Simulation summary

Crystal & Symmetry & System & Theory & Result & expt. \\
\hline
monoclinic Na$_{2}$WCl$_{6}$ & P2$_{1}$/c, no. 14 & - & r2SCAN+rVV10 & spin polarisation of the current along its most favourable direction 0.0 %; maximum altermagnetic spin splitting 0.00 eV; average AM spin splitting 0.000 eV; energy of the lowest non-altermagnetic order relative to the lowest altermagnetic order -4.1 meV per magnetic atom & - \\
cubic Cs$_{2}$KCuF$_{6}$ & Fm-3m, no. 225 & - & r2SCAN+rVV10 & net magnetic moment μ 0.0 Bohr magnetons per atom & - \\
BiBO3 & C2 & - & r2SCAN+rVV10 & enthalpy of formation -2.0 eV atom⁻¹ & - \\
KNiF6 & R-3m & - & r2SCAN+U & D$_{calc}$ 3.32 g/cm^3; energy above the lowest-energy combination of other phases 63 meV atom⁻¹; electronic density of states at the Fermi level N(E$_{F}$) 0.62 per eV per atom & - \\
cubic LiCaYMg & F-43m, no. 216 & - & PBE & enthalpy of formation 0.0 eV atom⁻¹ & - \\
hexagonal Ni$_{2}$Ga & P6$_{3}$/mmc, no. 194 & NM calculation & r2SCAN & calculated energy gap 0.0 eV & - \\
orthorhombic BaAu$_{2}$P$_{4}$ & Fddd, no. 70 & - & DD-r2SCANH with spin-orbit coupling & calculated energy gap 0.8 eV & - \\
monoclinic NaNi$_{3}$O$_{6}$ & C2/m, no. 12 & - & r2SCAN+rVV10 & enthalpy of formation -1.2 eV atom⁻¹ & - \\
Sr(OCN)2 & Fdd2 & - & PBE & enthalpy of formation -1.1 eV atom⁻¹ & - \\
monoclinic Ba(NH$_{2}$)$_{2}$ (barium diamide) & C2/m, no. 12 & - & r2SCAN & D$_{calc}$ 3.27 g/cm^3; energy above the lowest-energy combination of other phases -74 meV atom⁻¹; cohesive energy 3.59 eV atom⁻¹ & Ba(NH2)2 (Cc): density = 3.38 g/cm³ (pycnometry) \\
orthorhombic KAgO$_{2}$ & Cmcm, no. 63 & - & HSE06 & calculated smallest valence-to-conduction band separation at the same k-point 3.08 eV & - \\
CsPbBi & Imm2 & - & HSE06 & calculated energy gap 0.8 eV & - \\
monoclinic Mn$_{3}$Fe$_{2}$O$_{8}$ & C2/m, no. 12 & - & r2SCAN+U & volume 11 Å^3/atom & - \\
CrV2O5 & Cc & - & r2SCAN+U & site magnetic moment (max.) 2.43 μ_B; saturation magnetization 0.86 T; magnetic energy difference ΔE = E$_{other}$ − E$_{FM}$ (lowest-energy other order) 4.6 meV per magnetic atom & - \\
trigonal CaGaSiH & P3m1, no. 156 & - & r2SCAN+rVV10 & D$_{calc}$ 3.43 g/cm^3; energy above the lowest-energy combination of other phases 14 meV atom⁻¹; cohesive energy 3.58 eV atom⁻¹ & - \\
tetragonal TiSiAs & P4/nmm, no. 129 & - & r2SCAN+rVV10 & volume 16 Å^3/atom & - \\
hexagonal Tl$_{3}$BO$_{3}$ (thallium(I) orthoborate) & P6$_{3}$/m, no. 176 & - & PBE & D$_{calc}$ 7.42 g/cm^3; energy above the lowest-energy combination of other phases -44 meV atom⁻¹; cohesive energy 4.43 eV atom⁻¹ & - \\
La3Zr2SbSe2 & P4/mmm & - & PBE & net magnetic moment μ 0.0 Bohr magnetons per atom & - \\
GdNi2S & Pnma & - & r2SCAN & volume 16 Å^3/atom & - \\
trigonal CoZr$_{4}$N$_{4}$ & P3m1, no. 156 & - & r2SCAN & volume 12 Å^3/atom & - \\
hexagonal Zr$_{2}$BI & P6$_{3}$/mmc, no. 194 & NM calculation & r2SCAN & bulk modulus K 91 GPa & - \\
monoclinic GeNb$_{2}$O$_{7}$ & P2/c, no. 13 & - & r2SCAN & volume 13 Å^3/atom & - \\
Na2Cd4S5 & R3m & - & r2SCANh & volume 24 Å^3/atom & - \\
rhombohedral Sr$_{2}$ZnSi & R3m, no. 160 & - & r2SCAN & enthalpy of formation -0.4 eV atom⁻¹ & - \\